Computed values

Calculations on AgZn₂Al intermetallic (space group R3̄m) with DFT (r2SCAN) yield a real part of the relative permittivity at 633 nm of -31 and an ε2 at 633 nm of 27. With DFT (r2SCAN), we obtain for MgZnGaAl2 (space group I4mm) a bulk modulus B0 of 72 GPa. With DFT (r2SCAN), we obtain for La₂ZnSi (lanthanum zinc silicide) (space group Fm3̄m) an E_form of -0.5 eV per atom. Calculations on YHgTl intermetallic (space group P3̄m1) with DFT (r2SCAN) yield an occupation n_4d per Y atom of 2.2, an occupied Y 4d band center relative to the Fermi level of -2.35 eV, an occupation n_5d per Hg atom of 9.9, an occupied Hg 5d band center relative to the Fermi level of -8.01 eV, an occupation n_6s per Tl atom of 1.3 and an occupied Tl 6s band center relative to the Fermi level of -7.24 eV. Calculations on MnTaO4 (space group P2/c) with r²SCAN+U yield an electric field gradient (EFG) Vzz at manganese nuclei of 5.31 ×10²¹ V/m², a (Vxx − Vyy)/Vzz at the Mn site of 0.10, a Mn NQCC (absolute value) of 42.4 MHz, a maximum manganese nuclear quadrupole resonance (NQR) frequency of 12.7 MHz, an electric field gradient (EFG) Vzz at tantalum nuclei of 19.8 ×10²¹ V/m² and a (Vxx − Vyy)/Vzz at the Ta site of 0.37. With DFT (r2SCAN), we obtain for Hf2Co2Ir2GaAl (space group P-4m2) a max. atomic-sphere spin moment ms of 1.45 μB, a mean spin-splitting energy over the uppermost 1 eV of the occupied bands of 0.022 eV, a mean spin splitting ⟨ΔEs⟩ of the empty bands (lowest 1 eV) of 0.033 eV and a stabilization energy of the best altermagnetic state over the best competing magnetic state of -1.8 meV per magnetic atom. Calculations on Tb3Os (space group Pnma) with DFT (r2SCAN) yield a free-carrier plasma energy without interband screening of 2.10 eV, a lowest plasmon energy of 13.06 eV, an absorptance averaged over the solar spectrum in the opaque limit of 44 %, a T_lum (film thickness 10 nm) of 22 %, a width of the hyperbolic frequency range of 0.00 eV and an average interband ε₂ between 800 and 2500 nm of 38. With DFT (r2SCAN), we obtain for NiRh₂Zn intermetallic (space group P4/mmm) a Ni–Rh nearest-neighbor distance of 2.55 angstrom and a Rh–Zn nearest-neighbor distance of 2.55 angstrom. With r²SCAN+U shifted to the HSE06 gap, we obtain for Ba₂La₂CoTe₂O₁₂ (space group R3̄) a RI (long-wavelength limit) of 2.00, an ion-clamped dielectric constant of 4.00, a real refractive index (589 nm) of 2.04, a zero-frequency electronic birefringence Δn(0) of 0.047, an optical anisotropy Δn (589 nm) of 0.051 and a V-number of 37. With r²SCAN+rVV10, we obtain for C₈H₁₆O₅Sn (space group C2/c) an electric field gradient (EFG) Vzz at tin nuclei of -56.8 ×10²¹ V/m² and a (Vxx − Vyy)/Vzz at the Sn site of 0.12. With r²SCAN+rVV10, we obtain for CsK₂AgO₂ (cesium potassium silver oxide) (space group I4/mmm) an occupation n_2p per O atom of 5.2 and a mean energy of the filled oxygen 2p states measured from the valence band edge of -1.32 eV. With DFT (r2SCAN), we obtain for AcSc(BO₃)₂ (space group R3̄) an elastic stiffness constant C11 of 272 GPa, an elastic stiffness constant C12 of 113 GPa, an elastic stiffness constant C13 of 97.5 GPa, an elastic stiffness constant C33 of 138 GPa, an elastic stiffness constant C44 of 41.7 GPa and an elastic stiffness constant C14 of 21.5 GPa. With DFT (r2SCAN), we obtain for ZrMoAl intermetallic (space group Imma) an intraband plasma frequency of 4.23 eV, a √⟨v_F²⟩ of 3.85 ×10⁵ m/s, a bulk resistivity × electron mean free path of 11.6 ×10⁻¹⁶ Ω m², a smallest principal plasma frequency of 4.02 eV, a ħω_p (max) of 4.38 eV and a ρλ product along the best axis of 11.4 ×10⁻¹⁶ Ω m². Calculations on Pd₂PtAs (palladium platinum arsenide) (space group Cmcm) with DFT (r2SCAN) yield an optical reflectivity R at 450 nm of 46 %, an optical reflectivity R at 550 nm of 54 %, an optical reflectivity R at 633 nm of 57 % and an optical reflectivity R at 650 nm of 57 %. With r²SCAN shifted to the HSE06 gap, we obtain for CaGd₂S₂F₄ (space group I4/mmm) a RI at 589 nm (polarization ⊥ c) of 2.27 and a c-axis refractive index at 589 nm of 2.09. With DFT (r2SCAN), we obtain for V₄GaC₂P (space group P6̄m2) a colour parameter L* of 78, a CIELAB a* of -4, a colour coordinate b* of 6 and a CIELAB chroma C* of 7. With hybrid DFT (HSE06), we obtain for LiSrInF₆ (lithium strontium indium fluoride) (space group P312) a calculated bandgap energy of 7.8 eV. Calculations on CrMnFeAs (space group F-43m) with DFT (r2SCAN) yield a net magnetization of 0.5 μ_B/atom. Calculations on RhPdGaAl (space group P4mm) with DFT (r2SCAN) yield a width of the hyperbolic frequency range of 0.00 eV and an average interband ε₂ between 800 and 2500 nm of 20. With r²SCAN+SOC, we obtain for Ba₂BeZrS₅ (barium beryllium zirconium sulfide) (space group Cmc2₁) a spin splitting of the valence band of 0.00 meV, a valence-band spin-splitting coefficient α of 0.13 eV Å and a conduction-band spin splitting of 0.00 meV. With r²SCAN+U+rVV10, we obtain for NH₄Co(HCO₂)Cl₂ (space group C2/c) a mean N Bader volume of 15.9 Å^3, a mean H Bader volume of 3.3 Å^3, a mean Co Bader volume of 9.9 Å^3, a mean C Bader volume of 6.7 Å^3, a mean O Bader volume of 15.4 Å^3 and a mean Cl Bader volume of 29.0 Å^3. With DFT (r2SCAN), we obtain for Cs₂HgZn₂H₆ (cesium mercury zinc hydride) (space group P1̄) an E_form of -0.2 eV per atom. With DFT (r2SCAN), we obtain for La₂PdInO₆ (lanthanum palladium indium oxide) (space group P2₁/c) an average Bader charge of La of 2.16 e, an average Bader charge of Pd of 1.23 e, an average Bader charge of In of 1.91 e and an average Bader charge of O of -1.24 e. Calculations on MgNi₂P₂ (magnesium nickel phosphide) (space group I4/mmm) with DFT (r2SCAN) yield an elastic stiffness constant C11 of 229 GPa, an elastic stiffness constant C12 of 72.8 GPa, an elastic stiffness constant C13 of 112 GPa, an elastic stiffness constant C33 of 270 GPa, an elastic stiffness constant C44 of 42.3 GPa and an elastic stiffness constant C66 of 22.4 GPa. With DFT (r2SCAN), we obtain for barium gadolinium niobate double perovskite (space group I4/m) an occupation n_5p per Ba atom of 5.9, a mean energy of the filled barium 5p states measured from the valence band edge of -10.77 eV, an occupation n_5d per Gd atom of 1.3, a mean energy of the filled gadolinium 5d states measured from the valence band edge of -2.38 eV, an occupation n_4f per Gd atom of 7.1 and a mean energy of the filled gadolinium 4f states measured from the valence band edge of -1.80 eV. Calculations on Ba5Os3O15Cl (space group P63cm) with hybrid DFT (HSE06) yield a calculated minimum vertical gap between the valence and conduction bands of 2.41 eV. With r²SCAN+U+rVV10, we obtain for CdWF₆ (cadmium tungsten fluoride) (space group C2/m) a net magnetization of 0.2 μ_B/atom. Calculations on Na₂MgFeF₇ (sodium magnesium iron fluoride) (space group Imma) with r²SCAN+U yield an E_form of -3.1 eV per atom. Calculations on Ni₂AlSi (nickel aluminum silicide) (space group P4/mmm) with DFT (r2SCAN) yield a partial DOS of Ni 3d states at EF per eV and Ni atom of 0.23, a partial DOS of Al 3p states at EF per eV and Al atom of 0.18 and a partial DOS of Si 3p states at EF per eV and Si atom of 0.15. Calculations on TlCu₂ZrF₈ (thallium copper zirconium fluoride) (space group C2/m) with r²SCAN+U yield a mean Tl Bader volume of 30.6 Å^3, a mean Cu Bader volume of 12.3 Å^3, a mean Zr Bader volume of 9.8 Å^3 and a mean F Bader volume of 15.8 Å^3. With DFT (r2SCAN), we obtain for Hf₂NbC₂ (hafnium niobium carbide) (space group C2/c) a bulk modulus B0 of 196 GPa. With DFT (r2SCAN), we obtain for In₂GaF₆ (indium gallium fluoride) (space group C2/m) an absorption cross section per particle volume (C_abs/V) for a small sphere immersed in water, 400 to 700 nm of 28 μm²/μm³ and an absorption cross section per particle volume (C_abs/V) for a small sphere immersed in water, 700 to 1350 nm of 1.2 μm²/μm³.